Calculated properties

## dissociation step *CHCHCHCCCO → *CHCHCHCC + *CO on the (10-11) facet of Ru
rev-vdW-DF2 results
remark: not checked against measurements
reaction energy (each species adsorbed separately): -0.93 eV

## the reaction BF* + H* → HF* + B* on Mo(321)
optB88-vdW//rev-vdW-DF2 results
remark: not checked against measurements
reaction energy (each species adsorbed separately): 1.72 eV

## amorphous SiO2 with 4.1×10¹⁴ OH/cm², reaction O-H* + Ru(dmpd)2 → O-Ru(dmpd)* + Hdmpd (Ru(dmpd)2 = bis(2,4-dimethylpentadienyl)ruthenium), simulation cell cross-section 1.45 nm²
ωB97M-V//r2SCAN+rVV10 results
remark: not checked against measurements; one patch of a glass that a learned potential made; the slab has a lower form
reaction energy (from the separated reactants to the adsorbed products): -0.67 eV
reaction energy (from the separated reactants to the separated products): 0.88 eV
reaction energy (from the separated reactants to the separated products, with the surface annealed): 0.83 eV
desorption energy of the gaseous product: 1.55 eV